Computed values

Compound	System	Method	Remark	Result
hydroxylated anatase TiO₂(001) surface (4.7 terminal OH/nm²)	Mg atom (in C5H5Mg; bonded to 5 C, and to 3 O of the surface) of the adsorbed product of the step O-H* + MgCp2 → O-Mg(C5H5)* + CpH, coverage 0.78 per nm²	r2SCAN ΔSCF on r2SCAN+rVV10 geometries	not checked against measurements; the real surface's full reconstruction is left out; the product may have lower forms	core-level Mg 2p3/2 binding-energy shift relative to Mg bonded to 10 C in gaseous MgCp2 -1.13 eV; initial-state part of the Mg 2p3/2 shift (relative to Mg bonded to 10 C in gaseous MgCp2) -0.20 eV; final-state (screening) part of the Mg 2p3/2 shift (relative to Mg bonded to 10 C in gaseous MgCp2) -0.93 eV
bare Ge(100) in the p(2×2) buckled-dimer reconstruction	Mg atom (bonded to 7 C, and to Ge of the surface) of intact adsorbed MgCp2, coverage 0.78 per nm²	HSE06 ΔSCF on r2SCAN+rVV10 geometries	not checked against measurements; partly dissociated, with a bond stretched by over 18%	core-level Mg 2p3/2 binding-energy shift relative to Mg bonded to 10 C in gaseous MgCp2 -1.37 eV